| Compound | Space group | Case | Theory | Remark | Result |
|---|---|---|---|---|---|
| CuPdBiSe3(010) | P212121 | 11.9-Å-thick slab | DFT-PBEsol | doubtful: the gap is so narrow that the bands may be crossed or inverted | calculated smallest direct gap 0.350 eV |
| Cs2TiBr5I(100) | I4mm | 15.3-Å-thick slab | vdW-DF3-opt2 | - | electron affinity 4.9 eV |
| HfNb2Cr2N5 | R3m | - | PBEsol+DMFT | - | largest lasting moment of a d shell in the paramagnet 2.498 μB; largest instantaneous moment of a d shell 2.817 μB |
| Ga4BAs4Sb(11-20) | R3m | 5.9-Å-thick slab | hybrid DFT (HSE06) | doubtful: it includes the strain energy of another functional's geometry | surface energy 0.5 J/m² |